| formula | symmetry | case | functional | remark | result |
|---|---|---|---|---|---|
| TiHg2Cd | P4/mmm | neutral Hg vacancy, 32-atom cell, from the pure elements | r2SCAN meta-GGA | - | E<sub>f</sub> 0.89 eV |
| Au<sub>2</sub>InBSe<sub>4</sub> | I-4 | - | r2SCAN meta-GGA | - | volume per atom 23.1 A^3/atom |
| Co<sub>7</sub>Ge<sub>4</sub> | P-6m2 | - | DFT (PBEsol) | - | unit cell dimension a 3.920 Å; c-axis lattice parameter 9.748 Å |
| TiTa3W2N6 | P3m1 | - | r2SCAN+rVV10 | - | mean density of states in a window of roughly ±0.4 eV centred on E<sub>F</sub> 0.312 states/eV per atom; electron spin polarization in an energy window around E<sub>F</sub> -18.34 %; maximum local spin moment 0.298 μ_B |
| β-MoB | Cmcm | (100) surface, 6.3 Å film | r2SCAN meta-GGA | - | surface energy per unit area 3.89 J m⁻² |
| ZrAg4 | I4/m | (110) surface, 18.5 Å film | v2-sregTM | - | E<sub>vac</sub> − E<sub>F</sub> 4.47 eV |
| FrLiMgTe2 | I-4m2 | - | DFT (PBEsol) | - | volume per atom 33.2 A^3/atom |
| Nb<sub>2</sub>Mn<sub>3</sub>Al | P6<sub>3</sub>/mmc | - | SevenNet-0 (machine-learned potential) | - | ΔE<sub>f</sub> -0.27 eV/atom |
| (110)-oriented Ti<sub>3</sub>Ru<sub>2</sub>Pt surface | P4/mmm | d<sub>slab</sub> = 8.8 Å | r2SCAN meta-GGA | - | E<sub>vac</sub> − E<sub>F</sub> 4.41 eV |
| KNaCu2Te2 | P-3m1 | (11-20) surface, 6.6 Å film | HSE06 hybrid DFT | - | E<sub>vac</sub> − E<sub>VBM</sub> 4.99 eV |
| (010)-oriented MgSiPAs surface | Cc | d<sub>slab</sub> = 12.4 Å | HISS | - | E<sub>vac</sub> − E<sub>VBM</sub> 6.03 eV |
| AgAu3Sn | C2/c | neutral Au-on-Sn antisite, 30-atom cell | DFT (PBEsol) | - | mean outward relaxation of the nearest neighbours around the defect -0.034 Å; maximum host-atom displacement 0.055 Å |
| Sc<sub>2</sub>MnRh<sub>3</sub> | P-3m1 | - | PET-OMat-S (machine-learned potential) | - | ΔE<sub>f</sub> -0.75 eV/atom |
| VNbMo<sub>2</sub>O<sub>10</sub> | P4mm | neutral interstitial C atom, vs. pure elements, 28 atoms/cell | r2SCAN meta-GGA | - | E<sub>f</sub> 4.06 eV |
| CdZn2Te3 | C2221 | Ga substituting for Zn (site 2 of 2), 1 in 8 | HSE06 hybrid DFT | - | ΔE<sub>sub</sub> 1.34 eV |
| (001)-oriented Pb<sub>2</sub>CdS<sub>3</sub> surface | Cmcm | d<sub>slab</sub> = 11.7 Å | MS1 | - | electron affinity (EA) 3.19 eV |
| YRhCd<sub>4</sub> | F-43m | - | PET-OMat-S (machine-learned potential) | - | Poisson's ratio ν<sub>H</sub> in the Hill approximation 0.302; v<sub>L</sub> (polycrystal) 3.952 km/s; speed of sound (shear waves, polycrystal) 2.104 km/s; Θ<sub>D</sub> (elastic) 253.9 K |
| La2Rh4ZnGe3 | C222 | Sn substituting for Ge (4-fold site), 1 in 9 | HSE06 hybrid DFT | - | mean density of states in a window of roughly ±0.4 eV centred on E<sub>F</sub> 0.463 states/eV per atom |
| (001)-oriented PdAg<sub>2</sub> surface | I4/mmm | d<sub>slab</sub> = 11.8 Å | HSE06 hybrid DFT | doubtful: it includes the strain energy of another functional's geometry | surface energy per unit area 0.83 J m⁻² |
| Zr<sub>8</sub>NO<sub>3</sub> | C2/m | neutral O vacancy defect (site 1 of 2), vs. pure elements, 36 atoms/cell | DFT-LDA | doubtful: it includes the strain energy of another functional's geometry | E<sub>f</sub> 6.38 eV |
| (100)-oriented TaNi<sub>5</sub> surface | C2/m | d<sub>slab</sub> = 15.2 Å | HSE06 hybrid DFT | - | theoretical band-gap energy 0.00 eV |
| Hf4NbCN4 | R3m | neutral Hf vacancy (site 1 of 4), 30-atom cell | HSEsol | - | mean density of states in a window of roughly ±0.4 eV centred on E<sub>F</sub> 0.193 states/eV per atom |
| Ta<sub>15</sub>PbW<sub>16</sub> | I4mm | - | r2SCAN meta-GGA | - | mean density of states in a window of roughly ±0.4 eV centred on E<sub>F</sub> 0.669 states/eV per atom |
| BaPtGa3 | C2/c | Li substituting for Ga (5-fold site), 1 in 18 | r2SCAN meta-GGA | - | ΔE<sub>sub</sub> 0.84 eV |
| Y<sub>2</sub>ZnSi | C2/m | - | HSE06 hybrid DFT | - | volume per atom 21.9 A^3/atom |
| tetradymite-type Bi<sub>2</sub>Te<sub>2</sub>Se | R-3m | I substituting for Te, 1 in every 14 substituted | PET-OMat-S+D3(BJ) (machine-learned potential) | - | ΔE<sub>sub</sub> -0.35 eV |
| (11-20)-oriented CsTlTe surface | P3m1 | d<sub>slab</sub> = 12.4 Å | HSE06 hybrid DFT | - | theoretical band-gap energy 1.62 eV |
| YSc<sub>2</sub>Zn | P4/mmm | neutral Y on the Zn site, 32-atom supercell | DFT-LDA | - | mean density of states in a window of roughly ±0.4 eV centred on E<sub>F</sub> 1.365 states/eV per atom |
| CaCu<sub>2</sub>P<sub>2</sub> | I4/mmm | neutral Cu vacancy defect, 25-atom supercell | r2SCAN meta-GGA | - | mean density of states in a window of roughly ±0.4 eV centred on E<sub>F</sub> 0.177 states/eV per atom |
| (110)-oriented Fr<sub>2</sub>Ni<sub>3</sub>S<sub>4</sub> surface | Fmmm | d<sub>slab</sub> = 10.1 Å | DFT (PBEsol) | - | maximum local spin moment 0.490 μ_B |
| (001)-oriented Y<sub>3</sub>Cu<sub>2</sub>Zn<sub>4</sub> surface | C2/m | d<sub>slab</sub> = 7.6 Å | HSE06 hybrid DFT | doubtful: it includes the strain energy of another functional's geometry | surface energy per unit area 1.12 J m⁻² |
| Y<sub>2</sub>SnN | R-3m | neutral Sn vacancy defect, 28-atom supercell | r2SCAN meta-GGA | - | mean outward relaxation of the nearest neighbours around the defect -0.074 Å; maximum host-atom displacement 0.181 Å |